First-principles data

Within r²SCAN, the (110) Cr1 Mo3 surface [P4/mmm] (4.3 Å thin film) is found to have an E_vac − E_F of 4.5 eV.
Within r2SCAN+rVV10, the (11-20) surface of BaPtAl2 [R3m] (10.9 Å film) is found to have an E_vac − E_F of 3.1 eV.
The (110) surface of TaAu2Cu [P4/mmm] (6.2 Å film) was studied in HSE, where its E_vac − E_F equals 4.6 eV.
Within rev-vdW-DF2, the (001) Ag1 Pt1 Sc1 surface [P4/nmm] (8.7 Å thin film) is found to have an E_vac − E_F of 4.9 eV.
Within r2SCAN+SOC, the (001) Al1 Mg5 Pt6 surface [Immm] (12.4 Å thin film) is found to have an E_vac − E_F of 4.2 eV.
the (100) Hf1 Ni1 Si3 surface [Cmmm] (7.7 Å thin film) was studied in HISS, where its E_vac − E_F equals 4.6 eV.
the (11-20) La1 Si1 Zn1 surface [P-6m2] (4.2 Å thin film) was studied in GAM, where its E_vac − E_F equals 3.2 eV.
the (10-11) Al1 Si2 Y1 surface [P-3m1] (10.1 Å thin film) was studied in r2SCAN+SOC, where its E_vac − E_F equals 4.3 eV.